According to DFT-PBE, In1 N1 P1 Sc1 [P3m1] (+2.25% (0001) biaxial strain, out-of-plane dimension fixed) (remark: without LO-TO splitting) has a maximum zone-center phonon frequency (no LO-TO splitting) of 448 cm⁻¹.

At the MACE-MPA-0 (machine-learned potential) level, ordered HgSe0.8Te0.2 [I-4m2] (remark: without LO-TO splitting) shows a maximum zone-center phonon frequency (no LO-TO splitting) of 153 cm⁻¹.

At the DFT-PBE level, Ge3SiO8 [C2] (+0.8% biaxial strain in the (010) plane) shows a maximum distance from Si to its first-shell neighbors of 1.637 Å and a relative change in the (010) interplanar spacing of -0.364 %.

According to GFN1-xTB (tight binding), 1T-TiSe2 [P-3m1] (at 3 GPa) (remark: doubtful: it relaxed to a cell whose proportions differ from the given one's by over 8%) has a mean density of states in a window of roughly ±0.2 eV centred on EF of 0.745 states/eV per atom and a Fermi-surface average of vF of 1.034 10⁵ m/s.

According to PBE+U, Mn2CrFe3O8 [R-3m] has a volume of 11.4 A^3/atom.

According to MACE-MPA-0 (machine-learned potential), ordered ZnS0.5Se0.5 [R3m] has a volume of 21.9 A^3/atom.

According to DFT-PBEsol, Ni5Cu3In4 [P3m1] (-1% uniaxial strain along [0001]) has a mean density of states in a window of roughly ±0.4 eV centred on EF of 0.538 states/eV per atom, an E(ε) − E(0) of 0.950 meV atom⁻¹ and a uniaxial stress (+ tensile, − compressive) of -2.143 GPa.

At the DFT (LDA) level, Al2 N1 P1 [P-3m1] shows a formation energy from the elements of -0.49 eV per atom.

According to SCAN, As2 Ga1 K2 Na1 [Ibam] (remark: doubtful) has a harmonic average of the effective mass of holes over crystal directions of 0.457 m_0.

According to DFT-PBEsol, ordered Ga0.25Al0.75N [Pm] has a harmonic average of the effective mass of holes over crystal directions of 0.662 m_0.

According to SevenNet-l3i5+D3(BJ) (machine-learned potential), N4 Si1 Zr2 [Pm] (remark: doubtful: it relaxed to a cell whose proportions differ from the given one's by over 8%) has a volume of 14.3 A^3/atom.

At the SCAN level, PtNiGeSi [Pm] (at 10 GPa) shows a volume of 13.2 A^3/atom.